When Ti3SiGe [Cmcm, No. 63] is calculated with r2SCAN, the E_form is -0.46 eV per atom.

We ran PBEsol on Li2MgCoN2 [R3m, No. 160] (remark: not the ground state) and found that its mass density is 3.728 g cm⁻³, its average nearest-neighbor distance is 2.030 angstrom, its lattice parameter along the a axis is 3.380 angstrom, its unit cell dimension c is 16.90 angstrom and its ⟨d_NN⟩ (Co site, 10-fold coordination) is 2.235 angstrom.

We ran PBEsol on perovskite BiInO3 [Pna2_1, No. 33] and found that its computed lowest direct bandgap is 2.918 eV.

We ran PBEsol on Cs2MnF6 [P-3m1] and found that its volume is 17.6 Å3/atom.

When RuO4 [C2/c, No. 15] ((001) in-plane biaxial strain of +1%) is calculated with r²SCAN+D3(BJ), the volume is 14.8 Å3/atom.

When Ba2PbZr3O9 [C2, No. 5] ((100) in-plane biaxial strain of +2.4%) is calculated with PBEsol, the strain energy E_s is 12.91 meV atom⁻¹ and the mean biaxial stress (tension positive) is 5.900 GPa.

We ran HSE06 on Hf2Nb2WC5 [R3m, No. 160] ((0001) in-plane biaxial strain of +0.8%) and found that its density of states N(E) averaged over approximately E_F ± 0.2 eV is 0.198 states/eV per atom, its strain energy E_s is 2.883 meV atom⁻¹ and its mean biaxial stress (tension positive) is 5.061 GPa.

We ran PBEsol+DMFT on Mn3CoRuGe3 [P6_322, No. 182] and found that its largest long-lived d-shell local moment in the paramagnetic state is 2.984 μB and its largest instantaneous d-electron local moment is 3.272 μB.

When HfS3 [P2_1/m, No. 11] (+1.5% strain applied along the [100] axis) is calculated with LDA, the electron band mass is 0.57 mₑ.

When NbVRu4Zn2 [P4/mmm] is calculated with optPBE-vdW, the volume is 14.4 Å3/atom.

We ran AK13 on ScVB2O6 [R-3] and found that its net magnetic moment μ is 0.20 μB/atom.

When Ge6S3Se2Te [Cm, No. 8] is calculated with r2SCAN (remark: doubtful: the gap is so narrow that the bands may be inverted), the directional harmonic mean hole mass ⟨1/m_h*⟩⁻¹ is 0.059 mₑ.

When PtTi [P4/mmm] is calculated with EV93, the density of states N(E) averaged over approximately E_F ± 0.4 eV is 0.969 states/eV per atom.

We ran PBE0 on Cu2CdIn2Se5 [Cm, No. 8] ((001) in-plane biaxial strain of +1.6%) and found that its computed E_gap is 1.20 eV.

We ran r2SCAN on Cu2HgGeSeTe3 [Cm, No. 8] and found that its shortest Hg nearest-neighbour distance is 2.760 angstrom and its longest Hg–X distance (X = first-shell neighbor) is 2.847 angstrom.

When alpha′-CoFe ((110) in-plane biaxial strain of +4.5%) is calculated with PBEsol, the computed E_gap is 0.00 eV. Experimentally, unstrained CoFe (phase not stated) has a band gap of 0 eV (metallic, no gap).

We ran r²SCAN+D3(BJ) on LiCdBr3 [C2/m, No. 12] and found that its mass density is 4.112 g cm⁻³, its average nearest-neighbor distance is 2.594 angstrom, its lattice parameter along the a axis is 13.38 angstrom, its unit-cell edge length b is 3.981 angstrom, its unit cell dimension c is 10.90 angstrom and its β angle of the conventional unit cell is 93.03 °.

When MgZnSiAl2 [I4mm, No. 107] (+2% strain applied along the [110] axis) is calculated with r2SCAN (remark: doubtful), the optical constant n at 193 nm is 0.364.

When MgPd4O8 [R-3m, No. 166] (under +2.4% shear between [11-20] and [1-100]) is calculated with PET-OMat-S (machine-learned potential), the strain energy E_s is 6.895 meV atom⁻¹ and the shear stress σ_s is -2.006 GPa.

We ran r2SCAN on Sc5Sb4S [Immm, No. 71] (-1.6% strain applied along the [010] axis) and found that its longest Sb–X distance (X = first-shell neighbor) is 2.952 angstrom and its mean transverse normal strain is 0.211 %.

We ran PBEsol on VPt2SSe5 [P3m1, No. 156] (constrained to the TaPt2SSe5 lattice) and found that its net magnetic moment μ is 0.13 μB/atom.

When chalcostibite CuSbS2 [Pnma, No. 62] is calculated with rev-vdW-DF2, the median of the optical transition energies is 2.758 eV.

When LiSbO2 [P4/nmm, No. 129] is calculated with rev-vdW-DF2, the directional harmonic mean hole mass ⟨1/m_h*⟩⁻¹ is 0.445 mₑ and the median of the optical transition energies is 3.451 eV.

When MgCuHfO4 [Imma] is calculated with MACE-MPA-0 (machine-learned potential), the volume is 11.8 Å3/atom.

We ran SevenNet-0 (machine-learned potential) on Ac2HfN2O2 [I4/mmm, No. 139] (remark: without LO-TO splitting) and found that its maximum zone-center phonon frequency (no LO-TO splitting) is 541 cm^-1.

We ran LDA on InAlPAs [Pmm2, No. 25] (-1.5% strain applied along the [001] axis) and found that its computed lowest direct bandgap is 0.969 eV.

When YOs2 [Fd-3m, No. 227] is calculated with PET-OMat-S (machine-learned potential), the Hill-averaged shear modulus G_H is 27.69 GPa, the aggregate Young's modulus Y (VRH) is 79.50 GPa, the C11 is 223.4 GPa, the C12 is 195.8 GPa, the C44 is 44.05 GPa and the VRH Poisson's ratio is 0.435.

When RhPtAl2 [P4/mmm] is calculated with PBEsol, the volume is 13.7 Å3/atom.

We ran PBEsol on Au12Zn3Cu [Im-3m, No. 229] (+2.4% biaxial (001) strain at constant perpendicular cell length) (remark: doubtful: the k-mesh, or the interpolation on it, may be too coarse) and found that its density of states N(E) averaged over approximately E_F ± 0.4 eV is 0.332 states/eV per atom.

When SrPd3Ge [Imma, No. 74] is calculated with r2SCAN, the compression modulus is 86 GPa.

When HgMg2Te3 [Imm2] is calculated with PBEsol, the electron band mass is 0.12 mₑ.

We ran LDA+U on ilmenite NiTiO3 (+2% strain applied along the [0001] axis) and found that its largest local spin magnetic moment μ_spin is 1.700 μB. In the lab, unstrained NiTiO3 (R-3) shows an ordered moment of 2.3 μB (for Ni, neutron diffraction).